{"formula": "Al4 Sr1", "sg": "I4/mmm", "case": "germanium substituting for aluminum (GeAl) (4-fold site), on 1 of 20 sublattice sites", "xc": "WC", "density of electronic states g(E) within roughly 0.4 eV on either side of the Fermi level [states/eV per atom]": 0.294}
{"formula": "YInSc4Ga2N8", "sg": "C222", "xc": "DFT-PBE", "In–neighbour distance averaged over the 6 closest atoms [Å]": 2.294}
{"formula": "ZnGeCl6", "case": "sheet", "xc": "HSE03", "computed widest DOS gap near the Fermi level EF [eV]": 3.680, "computed occupied-unoccupied gap [eV]": 3.680}
{"formula": "C1 Te1 W1", "sg": "Cmc2₁", "case": "two-dimensional (2D) nanosheet, 1 ML", "xc": "PBE+D3(BJ)", "density of electronic states g(E) within roughly 0.2 eV on either side of the Fermi level [states/eV per atom]": 0.454}
{"formula": "alpha-Ge₃N₄", "case": "neutral nitrogen-site vacancy (VN) (site 1 of 4), 28-atom simulation cell", "xc": "DFT-PBE", "average displacement of first-nearest-neighbor atoms away from the defect site [Å]": -0.088, "maximum host-atom displacement [Å]": 0.196}
{"formula": "Ni1 P1 S3", "sg": "C2/m", "case": "neutral sulfur on the nickel site (SNi), 30-atom simulation cell", "xc": "vdW-DF", "net spin magnetisation per cell [μ_B]": 2, "max. atomic spin moment ms [μ_B]": 1.146}
{"formula": "Cu1 Mn1 Sb1", "sg": "I4̄m2", "case": "lead substituting for antimony (PbSb), on 1 of 8 sublattice sites", "xc": "DFT (LDA)", "density of electronic states g(E) within roughly 0.4 eV on either side of the Fermi level [states/eV per atom]": 0.523, "net spin magnetisation per cell [μ_B]": 0.079, "max. atomic spin moment ms [μ_B]": 3.664}
{"formula": "zinc-blende AlP(110)", "sg": "F4̄3m", "case": "thickness t = 5.8 Å", "xc": "RPBE+D3", "valence band maximum below the vacuum level [eV]": 5.5}
{"formula": "Al1 B2 N3(100)", "sg": "I4̄m2", "case": "thickness t = 5.4 Å", "xc": "PBEsol+D3", "electron affinity (EA) [eV]": 3.8}
{"formula": "ordered Hf₀.₂₅Zr₀.₇₅O₂", "sg": "I4̄2m", "case": "neutral fluorine in an interstitial position (Fᵢ), 24-atom simulation cell", "xc": "DFT-PBE", "net spin magnetisation per cell [μ_B]": 1, "max. atomic spin moment ms [μ_B]": 0.456}
{"formula": "Hg2Zn3SeTe4", "sg": "Imm2", "case": "(010) surface, 4.3 Å film", "xc": "DFT (LDA)", "electron affinity (EA) [eV]": 4.0}
{"formula": "Al5 As1 In1 P5", "sg": "R3", "xc": "GFN1-xTB (tight binding)", "vt (polycrystal) [km s⁻¹]": 3.277, "ΘD (elastic) [K]": 387.5}
{"formula": "Sn3CSi12", "sg": "P3m1", "xc": "PET-OMat-S (machine-learned potential)", "bulk modulus B0 [GPa]": 78}
{"formula": "Ga5AsSb4", "sg": "Imm2", "xc": "DFT-PBE", "remark": "without LO-TO splitting", "ω_max(Γ) [cm-1]": 234}
{"formula": "Au1 Li2 Mg3(101̄0)", "sg": "P3̄m1", "case": "thickness t = 8.0 Å", "xc": "DFT-PBEsol", "density of electronic states g(E) within roughly 0.2 eV on either side of the Fermi level [states/eV per atom]": 0.419}
{"formula": "C11b NbSi2", "sg": "I4/mmm", "case": "(100) surface, 8.2 Å film", "xc": "DFT-r2SCAN", "specific surface energy [J/m²]": 2.4}